SevenNet-l3i5 (machine-learned potential) run on orthorhombic SrCuO₂ (Cmcm), Sc(Sr) center, site fraction 1/8 finished: energy of substitution = -1.0 eV
DFT-PBEsol run on Hf2ZrIrAu2Al3 (Amm2), (010) surface, 17.5 Å film finished: calculated band gap = 0.0 eV
mBEEF run on orthorhombic NbFeP (Pnma) finished: atomic volume = 12 A^3/atom
DFT-PBEsol run on Ta2Si (I4/mcm), (100) surface, 15.3 Å film finished: D(E) averaged from about 0.2 eV below to about 0.2 eV above E_F = 0.747 states/eV per atom
DFT (LDA) run on MnZn3Te4 (P-42m), Sb substituting for Te, 1 in 16 (remark: doubtful: the moment doesn't fit the electron count, so bands are partly filled on this k-mesh) finished: cell spin magnetic moment = 0.640 μB, highest spin magnetic moment among all atomic sites = 4.533 μB
PBEsol+DMFT run on CsCl-type CoFe finished: largest paramagnetic-state d-shell local moment at long times = 2.410 μB, instantaneous d-shell moment (maximum over sites) = 2.678 μB
DFT (LDA) run on YCuSi (P63/mmc), (11-20) surface, 10.2 Å film finished: D(E) averaged from about 0.2 eV below to about 0.2 eV above E_F = 0.477 states/eV per atom
BLYP run on monoclinic SrTcO₃ (100) (C2/m), 12.2 Å thick film (remark: doubtful: it includes the strain energy of another functional's geometry) finished: γ_surf = 0.3 J m⁻²